DFT results

When Ta on La's site in rhombohedral LaAlO3 [R-3c] is calculated with r2SCAN (remark: the spin is unsure), the unpaired electron number in the q = +2 state is 0.0, the unpaired electron number in the q = +1 state is 1, the unpaired electron number in the q = 0 state is 2, the unpaired electron number in the q = -1 state is 1, the μ_Ta in the PAW sphere at defect charge state q = +1 is 0.67 μ_B and the μ_Ta in the PAW sphere at defect charge state q = 0 is 1.32 μ_B. When a vanadium substitutional on magnesium in rutile magnesium difluoride [No. 136] is calculated with r2SCAN, the unpaired electron number in the q = +2 state is 1, the unpaired electron number in the q = +1 state is 2, the unpaired electron number in the q = 0 state is 3, the μ_V in the PAW sphere at defect charge state q = +2 is 0.98 μ_B, the μ_V in the PAW sphere at defect charge state q = +1 is 1.86 μ_B and the μ_V in the PAW sphere at defect charge state q = 0 is 2.71 μ_B. We ran r2SCAN on Li on Si's site in Si2CN4 [Aea2] and found that its unpaired electron number in the q = -1 state is 0.0, its unpaired electron number in the q = -2 state is 1 and its unpaired electron number in the q = -3 state is 0.0. We ran r2SCAN on a scandium substitutional on silicon in zirconium(IV) silicate (ZrSiO4) [No. 141] (remark: the spin is unsure) and found that its unpaired electron number in the q = +2 state is 1, its unpaired electron number in the q = +1 state is 0.0 and its unpaired electron number in the q = -1 state is 0.0. We ran r2SCAN on a strontium substitutional on boron in c-boron monophosphide and found that its unpaired electron number in the q = +1 state is 0.0, its unpaired electron number in the q = 0 state is 1, its unpaired electron number in the q = -1 state is 0.0 and its μ_Sr in the PAW sphere at defect charge state q = 0 is 0.02 μ_B. We ran r2SCAN on iron in an interstitial position in luzonite-type Ga3AlAs4 (ordered phase of the alloy) (remark: a lower state may be missing) and found that its unpaired electron number in the q = +2 state is 4, its unpaired electron number in the q = +1 state is 3, its unpaired electron number in the q = 0 state is 2, its μ_Fe in the PAW sphere at defect charge state q = +2 is 3.21 μ_B, its μ_Fe in the PAW sphere at defect charge state q = +1 is 2.79 μ_B and its μ_Fe in the PAW sphere at defect charge state q = 0 is 2.22 μ_B. When a potassium substitutional on yttrium in YAl3N4 [No. 8] (ordered phase of the alloy) is calculated with r2SCAN (remark: the spin is unsure), the unpaired electron number in the q = -2 state is 0.0. We ran r2SCAN on a beryllium substitutional on gallium in alpha-gallium sesquioxide and found that its unpaired electron number in the q = +3 state is 0.0, its unpaired electron number in the q = +2 state is 1, its unpaired electron number in the q = +1 state is 0.0, its unpaired electron number in the q = -1 state is 0.0 and its μ_Be in the PAW sphere at defect charge state q = +2 is 0.00 μ_B. When ruthenium in an interstitial position in 2H-molybdenum(IV) telluride [No. 194] is calculated with r²SCAN+rVV10 (remark: the spin is unsure; a lower state may be missing), the unpaired electron number in the q = +1 state is 1, the unpaired electron number in the q = -1 state is 1, the unpaired electron number in the q = -2 state is 0.0, the μ_Ru in the PAW sphere at defect charge state q = +1 is 0.58 μ_B and the μ_Ru in the PAW sphere at defect charge state q = -1 is 0.10 μ_B. When a hydrogen substitutional on antimony in Al4Sb3As [No. 215] (ordered phase of the alloy) is calculated with r²SCAN+rVV10, the unpaired electron number in the q = +2 state is 0.0, the unpaired electron number in the q = 0 state is 0.0, the unpaired electron number in the q = -1 state is 1, the unpaired electron number in the q = -2 state is 0.0 and the μ_H in the PAW sphere at defect charge state q = -1 is -0.01 μ_B. We ran r2SCAN on a rhodium substitutional on germanium in alpha-quartz germanium(IV) oxide [No. 152] (remark: the spin is unsure) and found that its unpaired electron number in the q = +2 state is 1, its unpaired electron number in the q = +1 state is 0.0, its unpaired electron number in the q = 0 state is 1, its unpaired electron number in the q = -3 state is 0.0, its μ_Rh in the PAW sphere at defect charge state q = +2 is 0.42 μ_B and its μ_Rh in the PAW sphere at defect charge state q = 0 is 0.62 μ_B. When a nickel substitutional on magnesium in MgZnO2 [No. 26] (ordered phase of the alloy) is calculated with r2SCAN, the unpaired electron number in the q = +1 state is 3, the unpaired electron number in the q = 0 state is 2, the μ_Ni in the PAW sphere at defect charge state q = +1 is 1.94 μ_B and the μ_Ni in the PAW sphere at defect charge state q = 0 is 1.68 μ_B. We ran r2SCAN on a lanthanum substitutional on zinc in zinc-blende ZnS [No. 216] and found that its unpaired electron number in the q = +1 state is 0.0 and its unpaired electron number in the q = 0 state is 1. We ran r2SCAN on nickel in an interstitial position in ceria (ceric oxide) [No. 225] (remark: a lower state may be missing) and found that its unpaired electron number in the q = +6 state is 0.0, its unpaired electron number in the q = +4 state is 0.0, its unpaired electron number in the q = +2 state is 2, its unpaired electron number in the q = +1 state is 1 and its unpaired electron number in the q = 0 state is 0.0. When a molybdenum substitutional on gallium in Ga3AlP4 [No. 215] (ordered phase of the alloy) is calculated with r2SCAN (remark: the spin is unsure), the unpaired electron number in the q = +1 state is 2, the unpaired electron number in the q = 0 state is 1, the unpaired electron number in the q = -1 state is 0.0, the μ_Mo in the PAW sphere at defect charge state q = +1 is 1.59 μ_B and the μ_Mo in the PAW sphere at defect charge state q = 0 is 0.81 μ_B. When a vanadium substitutional on molybdenum in 2H-molybdenum(IV) selenide is calculated with r²SCAN+rVV10, the unpaired electron number in the q = 0 state is 1, the unpaired electron number in the q = -1 state is 0.0 and the μ_V in the PAW sphere at defect charge state q = 0 is 0.33 μ_B. When Ce on B's site in BN [F-43m] is calculated with r2SCAN, the unpaired electron number in the q = +1 state is 0.0, the unpaired electron number in the q = 0 state is 1 and the μ_Ce in the PAW sphere at defect charge state q = 0 is 0.89 μ_B. We ran r²SCAN+rVV10 on a bismuth substitutional on selenium in γ-indium(II) selenide (Wyckoff 3a site, 3-fold coordinated by In, mean neighbour distance 2.65 Å) and found that its unpaired electron number in the q = 0 state is 1, its unpaired electron number in the q = -1 state is 0.0 and its μ_Bi in the PAW sphere at defect charge state q = 0 is 0.12 μ_B. When a cobalt substitutional on indium in InAl3P4 [No. 215] (ordered phase of the alloy) is calculated with r2SCAN, the unpaired electron number in the q = +1 state is 1, the unpaired electron number in the q = -1 state is 3, the μ_Co in the PAW sphere at defect charge state q = +1 is 1.06 μ_B and the μ_Co in the PAW sphere at defect charge state q = -1 is 2.22 μ_B. We ran r2SCAN on a molybdenum substitutional on zinc in MgZn3Se4 [No. 215] (ordered phase of the alloy) (remark: the spin is unsure) and found that its unpaired electron number in the q = +2 state is 2, its unpaired electron number in the q = +1 state is 3, its unpaired electron number in the q = -1 state is 5, its μ_Mo in the PAW sphere at defect charge state q = +2 is 1.68 μ_B, its μ_Mo in the PAW sphere at defect charge state q = +1 is 2.46 μ_B and its μ_Mo in the PAW sphere at defect charge state q = -1 is 3.67 μ_B. We ran r2SCAN on a manganese substitutional on titanium in lead zirconate titanate 50/50 (Pb2ZrTiO6) [No. 160] (remark: a lower state may be missing) and found that its unpaired electron number in the q = +3 state is 0.0. When a lithium substitutional on titanium in tetragonal lead(II) titanate is calculated with r2SCAN, the unpaired electron number in the q = -2 state is 1 and the unpaired electron number in the q = -3 state is 0.0. We ran r2SCAN on a cadmium substitutional on zirconium in hafnium zirconate (HfZrO4) [No. 4] (ordered phase of the alloy) and found that its unpaired electron number in the q = 0 state is 0.0, its unpaired electron number in the q = -1 state is 1, its unpaired electron number in the q = -2 state is 0.0 and its μ_Cd in the PAW sphere at defect charge state q = -1 is 0.07 μ_B. When a bismuth substitutional on aluminum in YAG (yttrium aluminium garnet) (Wyckoff 16a site, 6-fold coordinated by O, mean neighbour distance 1.92 Å) is calculated with r2SCAN, the unpaired electron number in the q = +2 state is 0.0, the unpaired electron number in the q = +1 state is 1, the unpaired electron number in the q = 0 state is 0.0 and the μ_Bi in the PAW sphere at defect charge state q = +1 is 0.17 μ_B.